First-principles data

[r2SCAN+D4] tetragonal BiOCl (space group P4/nmm), sheet, 1 layer: VBM depth below vacuum = 7.8 eV
[r²SCAN] α-quartz GeO2 (space group P3221), (0001) surface, 11.4 Å film: VBM depth below vacuum = 8.7 eV
[LAK] zinc-blende GeSi (110) surface, H-passivated thin film, t = 9.8 Å: VBM depth below vacuum = 4.8 eV
[WC] SnSi3 (space group Pmn21), (100) surface, 8.1 Å film, hydrogen-capped: VBM depth below vacuum = 4.7 eV
[rev-vdW-DF2] Ge₃SiSn₂ (112̄0) surface (space group P3m1), H-passivated thin film, t = 8.4 Å: VBM depth below vacuum = 4.7 eV
[GGA-PBE] diamond-cubic Ge (space group Fd-3m), (110) surface, 10.2 Å film, hydrogen-capped: VBM depth below vacuum = 4.4 eV
[MS2] ClScTe, two-dimensional crystal, in-plane strain ε_xx = ε_yy = +1% (remark: doubtful): VBM depth below vacuum = 4.7 eV
[LDA] Mg₂N₄SiSn (100) surface (space group I4̄), 4.7 Å slab: VBM depth below vacuum = 4.8 eV
[GGA-PBE] corundum-type diindium trioxide (101̄1) surface, 6.9 Å slab: VBM depth below vacuum = 7.8 eV; vs lab value: In2O3 (Ia-3): ionisation energy 8.15 eV
[PBE+D3] CdHgSTe (space group R3m), (11-20) surface, 8.7 Å film: VBM depth below vacuum = 5.3 eV
[GGA-PBE] BaFNSr (112̄0) surface (space group R3m), 7.7 Å slab: VBM depth below vacuum = 2.0 eV
[vdW-DF-cx] stishovite (SiO2) (space group P42/mnm), (100) surface, 4.2 Å film: VBM depth below vacuum = 9.0 eV; vs lab value: SiO2 (amorphous): ionisation energy 9.4 eV
[r²SCAN] AlAuTe₂ (112̄0) surface (space group P3m1), 8.8 Å slab: VBM depth below vacuum = 5.4 eV
[GGA-PBEsol] HfPtS₂Se₂ (space group Pm), two-dimensional crystal, 2L (remark: doubtful): VBM depth below vacuum = 5.8 eV
[SCAN] BaBiBrO₂ (100) surface (space group I4mm), 4.1 Å slab: VBM depth below vacuum = 5.8 eV
[LDA] LaCoSi (space group P4/nmm), (100) surface, 4.0 Å film: VBM depth below vacuum = 3.2 eV